Computed values

Crystal; Space group; Case; experiment; Method; Remark; Result
triclinic Hf2Ti2Te3S3Se2; P1, triclinic; -; -; LDA; doubtful: it includes the strain energy of another functional's geometry; ΔH_mix relative to HfTiS3Se (Cm) and HfTiTe3Se (Cm) 9.104 meV/atom
hexagonal Ca6CuPdGa6Sn4; P-62m, hexagonal; -; -; r2SCAN; -; "crystallographic density Dx 5.294 g/cc; average distance from each atom to its closest neighbor 2.843 Å; lattice parameter along the a axis 7.249 Å; cell parameter along the c axis 8.986 Å; average bond length from Pd to its 9 closest atoms 2.826 Å; average bond length from Cu to its 9 closest atoms 2.807 Å"
rhombohedral hafnium indium nitride (Hf6InN); R-3, rhombohedral; neutral helium interstitial defect, 32 atoms/cell; -; r2SCAN; -; D(E) averaged from about 0.4 eV below to about 0.4 eV above EF 0.679 states/eV per atom
monoclinic RuOsPO5; C2/c, monoclinic; -; -; N12; doubtful: it includes the strain energy of another functional's geometry; ΔH_mix relative to Os2PO5 (I41/amd) and Ru2PO5 (I41/amd) -6.380 meV/atom
tetragonal Hf2PdAu3 intermetallic; P4mm, tetragonal; zirconium at the hafnium position (next to 9 Au and 1 Pd), 1 of 8 replaced; -; r2SCAN; -; D(E) averaged from about 0.4 eV below to about 0.4 eV above EF 0.295 states/eV per atom
Hf4NiGe4; C2/m; (110) surface, 10.4 Å film; -; HSE06; -; work function Φ 4.54 eV
monoclinic RbSbO2; C2/c, monoclinic; (0 0 1) surface, 9.3 Å thick film; -; HSE06; -; CBM depth below vacuum 1.58 eV
cubic TiIrZn2 intermetallic; F-43m, cubic; (1 1 0) surface, 8.6 Å thick film; -; r2SCAN; doubtful: the cells may differ in a second way, such as a distortion that only some of them made, so their differences needn't come from the stated change; work function Φ 4.39 eV
rock salt zinc oxide; Fm-3m, cubic; -; ZnO (P63mc): band gap 3.2 eV (bulk); HSE06; -; "theoretical maximum bandgap in the neighbourhood of the Fermi energy 2.744 eV; theoretical HOMO-LUMO gap 2.744 eV"
rhombohedral Ti4CuAl3 intermetallic; R3m, rhombohedral; -; -; EAM (force field); -; "Voigt–Reuss–Hill shear modulus 26.05 GPa; isotropic Young's modulus in the Voigt–Reuss–Hill (VRH) scheme 70.38 GPa; elastic stiffness constant C11 137.6 GPa; elastic stiffness constant C12 67.47 GPa; elastic stiffness constant C13 46.77 GPa; elastic stiffness constant C33 117.8 GPa"
Rb2TeSe2; Cmc21; -; -; PBEsol+D3(BJ); doubtful: it includes the strain energy of another functional's geometry; ΔEf -0.80 eV/atom
Y3GaSe6; Cmc21; -; -; r2SCAN; -; ΔEf -1.82 eV/atom